DFT results

Calculations on Yb4As2O in I4/mmm with vdW-DF2 (remark: 4f levels left out) yield a calculated band gap of 1.1 eV. Calculations on Fe4CoNi15 in P4/mmm, tetragonal (-3% axial strain along [110] at fixed cross-section) with HSE06 yield a calculated band gap of 0.0 eV.